Simulation summary

formula & symmetry & case & theory & remark & result \\
\hline
AlAs & - & Br substituting for As & DD-RSH-CAM & - & nearest-neighbor Br-Al distance (charge state +2) 2.71 Å; Br dopant offset from the lattice site at q = +2 0.04 Å; nearest-neighbor Br-Al distance (charge state +1) 2.63 Å; Br dopant offset from the lattice site at q = +1 0.10 Å; nearest-neighbor Br-Al distance (charge state 0) 2.63 Å; Br dopant offset from the lattice site at q = 0 0.07 Å \\
InAl7N8 & Cm & Br on N's site, an ordered alloy, on the 2a site with 4 Al neighbours at a mean 1.94 Å & r2SCAN meta-GGA & this charge state isn't settled & nearest-neighbor Br-Al distance (charge state +1) 2.41 Å; Br dopant offset from the lattice site at q = +1 0.10 Å \\